DFT results

- 2H-MoS2, O dopant on a S site paired with a Se dopant on a S site (O_S–Se_S), 2H polytype, at the measured lattice, charge 0: r²SCAN q_Bader(Mo) for one atom 1.7 Å from the defect center 1.35 e, average net Bader charge of 2 sulfur atoms at a distance of 2.7 Å from the defect centre -0.64 e, q_Bader(Mo) for one atom 2.7 Å from the defect center 1.39 e, q_Bader(Mo) for one atom 2.8 Å from the defect center 1.21 e, q_Bader(S) for one atom 3.3 Å from the defect center -0.64 e, q_Bader(S) for one atom 3.4 Å from the defect center -0.61 e
- bare Mo(110), surface Mo atom (bonded to 10 Mo, and to 2 Cl of the adsorbate; 0.1 Å above the adsorbate-free surface's top heavy atom) beside reacted WCl6 (split into Cl2W (on Mo) and 4 × Cl (on Mo)), coverage 0.89 per nm²: r2SCAN on r2SCAN+rVV10 geometries (remark: other products may be lower) ground-state Bader charge of Mo 0.27 e, Bader charge of Mo with the core hole (hole charge included) -0.15 e